Simulation summary

CdCr2GeO6 (R3) / WC (remark: doubtful) / harmonic average of the effective mass of holes over crystal directions 3.071 m_e
Ba3ZnAs2O (P4/mmm) / mTASK / harmonic average of the effective mass of holes over crystal directions 0.435 m_e / median optical transition energy 5.973 eV
C4H4N6Te5 (P21/c) / MS-B86bl / harmonic average of the effective mass of holes over crystal directions 2.355 m_e
NaAlSiS4 (I-4) / PBEsol+D3(BJ) (remark: doubtful) / harmonic average of the effective mass of holes over crystal directions 1.834 m_e